We ran DFT-LDA on K₂LiScI₂Br₄ in I4/m ((110) plane strained biaxially by +1.5%) and found that its calculated smallest direct gap is 2.744 eV.
When MgScTi in P4/nmm is calculated with HSE06 hybrid DFT, the density of states within about 0.2 eV of the Fermi level is 0.681 states/eV per atom.
When InAlSb₂ in P3m1 is calculated with HSE06 hybrid DFT, the calculated band gap is 1.0 eV.
When In₅N₄As in Imm2 is calculated with r2SCAN meta-GGA, the density of states within about 0.2 eV of the Fermi level is 0.081 states/eV per atom.
We ran HSE12s+SOC on Ir₇Rh in Fm3̄m and found that its calculated band gap is 0.0 eV.
We ran DFT (PBEsol) on manganese aluminum in Pm3̄m and found that its calculated band gap is 0.0 eV.
When KNaBa₂Br₆ in R3 is calculated with HSE06 hybrid DFT, the calculated smallest direct gap is 5.688 eV.
We ran MS0 on KRbI2O6 in Pm and found that its calculated smallest direct gap is 2.675 eV.
We ran r2SCAN meta-GGA on wurtzite-stannite MgCu₂SiSe₄ and found that its formation energy is -0.6 eV per atom.
We ran DFT-LDA on magnesium pyrovanadate in C2/m ((100) plane strained biaxially by -1%) and found that its calculated smallest direct gap is 2.704 eV.
When Sr₂FeCuO₆ in R3̄ (lattice fixed to that of Sr₂FeAuO₆) is calculated with rev-vdW-DF2, the magnetic moment is 0.4 μB per atom.
When SnGe6C in P3m1 is calculated with DFT (PBEsol), the density of states within about 0.2 eV of the Fermi level is 0.245 states/eV per atom.